Simulation summary

MACE-MPA-0 (machine-learned potential) run on ZrAl8B18 (C2/m), small pair separation finished: pair interaction energy (negative = attractive) = -0.183 eV